Computed values

- Ba2LaRuO6 (space group C2/m), external pressure of 5 GPa: MACE-MPA-0 (machine-learned potential) H − H(R-3) -0.110 meV/atom